DFT-PBE run on palladium aluminum germanide Pd4Al3Ge (space group R3) finished: lattice parameter a = 6.987 Å, c = 8.501 Å
DFT-PBE run on Sn4S7Se (space group R3m), As substituting for S (site 2 of 3), 7.14% As finished: lattice parameter a = 7.485 Å, c = 18.48 Å, ⟨dNN⟩ (dopant site, 3-fold coordination) = 2.757 Å, relative change in volume per atom = 0.414 %